ωB97M-V/SMD//B3LYP-D4 predicts that the first transition state in the aqueous cleavage of the Si-H bond of SiH(SiH3)2-H (a cluster model of silicon) by HF2⁻ (4 further explicit waters, etchant at 1 mol/L, associative path; at this point: Si-F forms) has a Wiberg bond index (WBI) for the Si-H bond to the departing group of 0.94, an IAO partial charge of the central Si of 0.38 e, a charge of the departing H atom in the intrinsic atomic orbital basis of -0.14 e and a Wiberg bond index (WBI) for the incipient Si–F bond of 0.16.

ωB97M-V/SMD//B3LYP-D4 predicts that the first transition state in the aqueous cleavage of the Si-H bond of SiH2(GeH3)-H (a cluster model of SiGe) by HF2⁻ (3 further explicit waters, etchant at 1 mol/L, associative path; at this point: Si-F forms) has a Wiberg bond index (WBI) for the Si-H bond to the departing group of 0.93, an IAO partial charge of the central Si of 0.59 e, a charge of the departing H atom in the intrinsic atomic orbital basis of -0.16 e and a Wiberg bond index (WBI) for the incipient Si–F bond of 0.18.

ωB97M-V/SMD//B3LYP-D4 predicts that the second transition state in the aqueous cleavage of the Si-H bond of Si(OSiH3)(SiH3)2-H (a cluster model of silicon's native oxide) by water (3 further explicit waters, in pure water, associative path; at this point: Si-H breaks and H transfer) has a Wiberg bond index (WBI) for the Si-H bond to the departing group of 0.39, an IAO partial charge of the central Si of 0.94 e and a charge of the departing H atom in the intrinsic atomic orbital basis of -0.32 e.

ωB97M-V/SMD//B3LYP-D4 predicts that the first intermediate in the aqueous cleavage of the Si-H bond of Si(OSiH3)(SiH3)(OH)-H (a cluster model of silicon with oxygen) by OH⁻ (3 further explicit waters, etchant at 1 mol/L, associative path; at this point: adduct) has a Wiberg bond index (WBI) for the Si-H bond to the departing group of 0.83, an IAO partial charge of the central Si of 1.24 e and a charge of the departing H atom in the intrinsic atomic orbital basis of -0.23 e.

ωB97M-V/SMD//B3LYP-D4 gives the intermediate in the aqueous oxidation of the Si-H bond of Si(GeH3)2(SiH3)-H (a cluster model of SiGe) by HO2⁻ (3 further explicit waters, etchant at 1 mol/L, multistep oxidation; at this point: adduct) a Wiberg bond index (WBI) for the Si-H bond to the departing group of 0.90, an IAO partial charge of the central Si of 0.44 e, a charge of the departing H atom in the intrinsic atomic orbital basis of -0.15 e and a Si-O Wiberg bond order (new bond) of 0.38.

ωB97M-V/SMD//B3LYP-D4 gives the second transition state in the aqueous cleavage of the Si-H bond of Si(OH)3-H by water (3 further explicit waters, in pure water, associative path; at this point: Si-H breaks and H transfer) a Wiberg bond index (WBI) for the Si-H bond to the departing group of 0.35, an IAO partial charge of the central Si of 1.81 e and a charge of the departing H atom in the intrinsic atomic orbital basis of -0.27 e.

ωB97M-V/SMD//B3LYP-D4 gives the first transition state in the aqueous cleavage of the Si-H bond of SiH(SiH3)2-H (a cluster model of silicon) by water (helped by HF) (3 further explicit waters, etchant at 1 mol/L, associative path; at this point: Si-O forms and H transfer) a Wiberg bond index (WBI) for the Si-H bond to the departing group of 0.68, an IAO partial charge of the central Si of 0.39 e, a charge of the departing H atom in the intrinsic atomic orbital basis of -0.28 e and a Wiberg bond index (WBI) for the incipient Si–O bond of 0.29.

ωB97M-V/SMD//B3LYP-D4 predicts that the first transition state in the aqueous cleavage of the Si-H bond of Si(NH2)3-H (a cluster model of hydrogen-rich nitride or polysilazane) by water (3 further explicit waters, in pure water, associative path; at this point: Si-O forms and H transfer) has a Wiberg bond index (WBI) for the Si-H bond to the departing group of 0.86, an IAO partial charge of the central Si of 1.49 e, a charge of the departing H atom in the intrinsic atomic orbital basis of -0.22 e and a Wiberg bond index (WBI) for the incipient Si–O bond of 0.14.

ωB97M-V/SMD//B3LYP-D4 gives the first intermediate in the aqueous cleavage of the Si-H bond of Si(SiH3)F2-H (a cluster model of silicon) by HF2⁻ (3 further explicit waters, etchant at 1 mol/L, associative path; at this point: adduct) a Wiberg bond index (WBI) for the Si-H bond to the departing group of 0.87, an IAO partial charge of the central Si of 1.34 e and a charge of the departing H atom in the intrinsic atomic orbital basis of -0.21 e.

ωB97M-V/SMD//B3LYP-D4 predicts that the intermediate in the aqueous cleavage of the Si-H bond of Si(SiH3)2(OH)-H (a cluster model of silicon) by HF (3 further explicit waters, etchant at 1 mol/L, associative path; at this point: adduct) has a Wiberg bond index (WBI) for the Si-H bond to the departing group of 0.90, an IAO partial charge of the central Si of 0.73 e, a charge of the departing H atom in the intrinsic atomic orbital basis of -0.17 e and a Si-F Wiberg bond order (new bond) of 0.31.

ωB97M-V/SMD//B3LYP-D4 gives the intermediate in the aqueous cleavage of the Si-H bond of SiH(SiH3)2-H (a cluster model of silicon) by F⁻ with NH4⁺ (3 further explicit waters, etchant at 1 mol/L, its parts already together, associative path; at this point: adduct) a Wiberg bond index (WBI) for the Si-H bond to the departing group of 0.78, an IAO partial charge of the central Si of 0.39 e, a charge of the departing H atom in the intrinsic atomic orbital basis of -0.27 e and a Si-F Wiberg bond order (new bond) of 0.24.

ωB97M-V/SMD//B3LYP-D4 gives the second transition state in the aqueous cleavage of the Si-H bond of Si(GeH3)2(OH)-H (a cluster model of SiGe) by HF (3 further explicit waters, etchant at 1 mol/L, associative path; at this point: Si-H breaks and H transfer) a Wiberg bond index (WBI) for the Si-H bond to the departing group of 0.37, an IAO partial charge of the central Si of 1.06 e and a charge of the departing H atom in the intrinsic atomic orbital basis of -0.28 e.

ωB97M-V/SMD//B3LYP-D4 gives the first intermediate in the aqueous cleavage of the Si-H bond of Si(SiH3)(PH2)(OH)-H (a cluster model of silicon with phosphorus) by OH⁻ (3 further explicit waters, etchant at 1 mol/L, associative path; at this point: adduct) a Wiberg bond index (WBI) for the Si-H bond to the departing group of 0.85, an IAO partial charge of the central Si of 1.01 e and a charge of the departing H atom in the intrinsic atomic orbital basis of -0.21 e.

ωB97M-V/SMD//B3LYP-D4 predicts that the first transition state in the aqueous cleavage of the Si-H bond of Si(OH)3-H by OH⁻ (3 further explicit waters, etchant at 1 mol/L, associative path; at this point: Si-O forms) has a Wiberg bond index (WBI) for the Si-H bond to the departing group of 0.82, an IAO partial charge of the central Si of 1.66 e, a charge of the departing H atom in the intrinsic atomic orbital basis of -0.24 e and a Wiberg bond index (WBI) for the incipient Si–O bond of 0.17.

ωB97M-V/SMD//B3LYP-D4 predicts that the first transition state in the aqueous oxidation of the Si-H bond of Si(OSiH3)(SiH3)2-H (a cluster model of silicon's native oxide) by H2O2 (3 further explicit waters, etchant at 1 mol/L, multistep oxidation; at this point: Si-O forms and 2 H transfers) has a Wiberg bond index (WBI) for the Si-H bond to the departing group of 0.89, an IAO partial charge of the central Si of 0.69 e, a charge of the departing H atom in the intrinsic atomic orbital basis of -0.18 e and a Wiberg bond index (WBI) for the incipient Si–O bond of 0.41.

ωB97M-V/SMD//B3LYP-D4 gives the intermediate in the aqueous oxidation of the Si-H bond of Si(SiH3)(OH)2-H (a cluster model of silicon) by HO2⁻ (3 further explicit waters, etchant at 1 mol/L, multistep oxidation; at this point: adduct) a Wiberg bond index (WBI) for the Si-H bond to the departing group of 0.73, an IAO partial charge of the central Si of 1.27 e and a charge of the departing H atom in the intrinsic atomic orbital basis of -0.31 e.

ωB97M-V/SMD//B3LYP-D4 gives the second transition state in the aqueous oxidation of the Si-H bond of Si(SiH3)2(OH)-H (a cluster model of silicon) by peracetic acid (3 further explicit waters, etchant at 1 mol/L, multistep oxidation; at this point: 2 H transfers) a Wiberg bond index (WBI) for the Si-H bond to the departing group of 0.90, an IAO partial charge of the central Si of 0.70 e and a charge of the departing H atom in the intrinsic atomic orbital basis of -0.17 e.

ωB97M-V/SMD//B3LYP-D4 gives the transition state in the aqueous cleavage of the Si-H bond of Si-H on the dimer of a nine-atom cage cut from Si(100) and capped with H (a cluster model of silicon) by HF (3 further explicit waters, etchant at 1 mol/L, direct path with no adduct; at this point: Si-F forms, Si-H breaks and 3 H transfers) a Wiberg bond index (WBI) for the Si-H bond to the departing group of 0.37, an IAO partial charge of the central Si of 0.56 e, a charge of the departing H atom in the intrinsic atomic orbital basis of -0.29 e and a Wiberg bond index (WBI) for the incipient Si–F bond of 0.51.

ωB97M-V/SMD//B3LYP-D4 predicts that the intermediate in the aqueous cleavage of the Si-H bond of Si(SiH3)2(OH)-H (a cluster model of silicon) by HF2⁻ (3 further explicit waters, etchant at 1 mol/L, associative path; at this point: adduct) has a Wiberg bond index (WBI) for the Si-H bond to the departing group of 0.91, an IAO partial charge of the central Si of 0.73 e, a charge of the departing H atom in the intrinsic atomic orbital basis of -0.17 e and a Si-F Wiberg bond order (new bond) of 0.33.

ωB97M-V/SMD//B3LYP-D4 gives the first intermediate in the aqueous oxidation of the Si-H bond of Si(SiH3)2(OH)-H (a cluster model of silicon) by peracetic acid (3 further explicit waters, etchant at 1 mol/L, multistep oxidation; at this point: adduct) a Wiberg bond index (WBI) for the Si-H bond to the departing group of 0.89, an IAO partial charge of the central Si of 0.72 e and a charge of the departing H atom in the intrinsic atomic orbital basis of -0.18 e.

ωB97M-V/SMD//B3LYP-D4 gives the first intermediate in the aqueous oxidation of the Si-H bond of Si(OH)3-H by peracetic acid (3 further explicit waters, etchant at 1 mol/L, multistep oxidation; at this point: adduct) a Wiberg bond index (WBI) for the Si-H bond to the departing group of 0.82, an IAO partial charge of the central Si of 1.63 e and a charge of the departing H atom in the intrinsic atomic orbital basis of -0.25 e.

ωB97M-V/SMD//B3LYP-D4 gives the intermediate in the aqueous cleavage of the Si-H bond of SiH(SiH3)2-H (a cluster model of silicon) by HF2⁻ (4 further explicit waters, etchant at 1 mol/L, associative path; at this point: adduct) a Wiberg bond index (WBI) for the Si-H bond to the departing group of 0.78, an IAO partial charge of the central Si of 0.39 e, a charge of the departing H atom in the intrinsic atomic orbital basis of -0.27 e and a Si-F Wiberg bond order (new bond) of 0.24.

ωB97M-V/SMD//B3LYP-D4 predicts that the second transition state in the aqueous cleavage of the Si-H bond of SiH(SiH3)2-H (a cluster model of silicon) by HF2⁻ (no further explicit waters, etchant at 1 mol/L, associative path; at this point: Si-H breaks and H transfer) has a Wiberg bond index (WBI) for the Si-H bond to the departing group of 0.20, an IAO partial charge of the central Si of 0.66 e and a charge of the departing H atom in the intrinsic atomic orbital basis of -0.26 e.

ωB97M-V/SMD//B3LYP-D4 gives the intermediate in the aqueous oxidation of the Si-H bond of Si(OSiH3)3-H (a cluster model of silicon's native oxide) by ClO⁻ (3 further explicit waters, etchant at 1 mol/L, multistep oxidation; at this point: adduct) a Wiberg bond index (WBI) for the Si-H bond to the departing group of 0.78, an IAO partial charge of the central Si of 1.60 e and a charge of the departing H atom in the intrinsic atomic orbital basis of -0.23 e.

ωB97M-V/SMD//B3LYP-D4 predicts that the first transition state in the aqueous oxidation of the Si-H bond of Si(SiH3)(NH2)(OH)-H (a cluster model of silicon with nitrogen) by H2O2 (3 further explicit waters, etchant at 1 mol/L, multistep oxidation; at this point: Si-O forms and H transfer) has a Wiberg bond index (WBI) for the Si-H bond to the departing group of 0.86, an IAO partial charge of the central Si of 1.15 e, a charge of the departing H atom in the intrinsic atomic orbital basis of -0.19 e and a Wiberg bond index (WBI) for the incipient Si–O bond of 0.18.

ωB97M-V/SMD//B3LYP-D4 predicts that the first intermediate in the aqueous cleavage of the Si-H bond of Si(OSiH3)2(SiH3)-H (a cluster model of silicon's native oxide) by HF2⁻ (3 further explicit waters, etchant at 1 mol/L, associative path; at this point: adduct) has a Wiberg bond index (WBI) for the Si-H bond to the departing group of 0.86, an IAO partial charge of the central Si of 1.20 e and a charge of the departing H atom in the intrinsic atomic orbital basis of -0.20 e.

ωB97M-V/SMD//B3LYP-D4 predicts that the first transition state in the aqueous oxidation of the Si-H bond of Si(SiH3)F2-H (a cluster model of silicon) by H2O2 (3 further explicit waters, etchant at 1 mol/L, multistep oxidation; at this point: Si-O forms and H transfer) has a Wiberg bond index (WBI) for the Si-H bond to the departing group of 0.87, an IAO partial charge of the central Si of 1.31 e, a charge of the departing H atom in the intrinsic atomic orbital basis of -0.21 e and a Wiberg bond index (WBI) for the incipient Si–O bond of 0.39.

ωB97M-V/SMD//B3LYP-D4 predicts that the second transition state in the aqueous cleavage of the Si-H bond of Si(GeH3)F2-H (a cluster model of SiGe) by F⁻ (3 further explicit waters, etchant at 1 mol/L, associative path; at this point: Si-O forms and Si-F breaks) has a Wiberg bond index (WBI) for the Si-H bond to the departing group of 0.86, an IAO partial charge of the central Si of 1.35 e, a charge of the departing H atom in the intrinsic atomic orbital basis of -0.20 e and a Wiberg bond index (WBI) for the incipient Si–O bond of 0.03.

ωB97M-V/SMD//B3LYP-D4 predicts that the intermediate in the aqueous oxidation of the Si-H bond of Si(OH)-H on an edge of a ten-atom cage cut from silicon and capped with H, as on a (100) face (a cluster model of silicon) by HO2⁻ (3 further explicit waters, etchant at 1 mol/L, multistep oxidation; at this point: adduct) has a Wiberg bond index (WBI) for the Si-H bond to the departing group of 0.75, an IAO partial charge of the central Si of 0.86 e and a charge of the departing H atom in the intrinsic atomic orbital basis of -0.28 e.

ωB97M-V/SMD//B3LYP-D4 gives the second transition state in the aqueous cleavage of the Si-H bond of Si(SiH3)3-H (a cluster model of silicon) by water (helped by NH3) (3 further explicit waters, etchant at 1 mol/L, associative path; at this point: Si-H breaks and 2 H transfers) a Wiberg bond index (WBI) for the Si-H bond to the departing group of 0.16, an IAO partial charge of the central Si of 0.47 e and a charge of the departing H atom in the intrinsic atomic orbital basis of -0.29 e.

ωB97M-V/SMD//B3LYP-D4 predicts that the intermediate in the aqueous cleavage of the Si-H bond of Si(AsH2)(SiH3)(OH)-H (a cluster model of silicon with arsenic) by HF2⁻ (3 further explicit waters, etchant at 1 mol/L, associative path; at this point: adduct) has a Wiberg bond index (WBI) for the Si-H bond to the departing group of 0.87, an IAO partial charge of the central Si of 1.00 e, a charge of the departing H atom in the intrinsic atomic orbital basis of -0.20 e and a Si-F Wiberg bond order (new bond) of 0.38.

ωB97M-V/SMD//B3LYP-D4 predicts that the second transition state in the aqueous cleavage of the Si-H bond of Si(GeH3)F2-H (a cluster model of SiGe) by HF (3 further explicit waters, etchant at 1 mol/L, associative path; at this point: Si-H breaks and H transfer) has a Wiberg bond index (WBI) for the Si-H bond to the departing group of 0.33, an IAO partial charge of the central Si of 1.58 e and a charge of the departing H atom in the intrinsic atomic orbital basis of -0.26 e.